Computed values

1. triclinic Rb2Hg3Ti2S8 (P-1, triclinic), fixed Rb2Hg3Sn2S8 cell: DSH calculated band gap 3.7 eV
2. Ba2TlNbO6 (R-3), +1.6% uniaxial strain along [0001]: HSE calculated band gap 3.7 eV
3. triclinic ZnCdMnNbO6 (P1, triclinic), alternating spin-up and spin-down (100) planes: HSE calculated band gap 3.1 eV
4. tetragonal PbNiBiF (P4/nmm, tetragonal), ε = +1.5% along [001], all other strain components zero: HSE calculated band gap 0.0 eV